Calculated properties

A surface Zr atom (bonded to 6 O, and to O of the adsorbate; 1.4 Å below the adsorbate-free surface's top heavy atom) beside adsorbed atomic O on bare monoclinic-phase ZrO2 (-111) substrate (at a coverage of 0.75/nm²) was studied in r2SCAN ΔSCF on r2SCAN+rVV10 geometries (remark: its lab check passed, but had no case like this; less sure for a transition metal in a compound), where its binding energy offset of the zirconium 3d5/2 photoemission peak from the substrate's own peak equals 0.23 eV, its initial-state part of BE(Zr 3d5/2) − BE(substrate Zr 3d5/2) equals 0.13 eV and its Zr 3d5/2 XPS shift due to final-state effects, measured from the substrate's own peak equals 0.10 eV.